Within rev-vdW-DF2, a bilayer of α-In2Se3-type Al2Te3 (fourfold side down) in AbBcA CaAbC stacking (registry given bottom first, anions in caps) (remark: not checked against measurements; rough, as the gap is nearly or fully closed; sensitive to the choice of valence shells) is found to have a relative stacking energy, referenced to AbBcA BcCaB of 9.18 meV per unit cell and a distance from the top atomic plane of the lower layer to the bottom atomic plane of the upper layer of 3.467 Å.
Within r²SCAN+rVV10, a bilayer of α-In2Se3-type Al2Se3 (fourfold side down) with its upper layer shifted 5/6 of the cell's long diagonal from AbBcA AbBcA stacking (sites lettered from the bottom, anions in capitals, AbBcA BcCaB is at 1/3) (remark: not checked against measurements; rough, as the gap is nearly or fully closed) is found to have a relative stacking energy, referenced to AbBcA BcCaB of 40.73 meV per unit cell, a distance from the top atomic plane of the lower layer to the bottom atomic plane of the upper layer of 3.663 Å and a potential step (top vacuum minus bottom vacuum) of -3809.6 mV.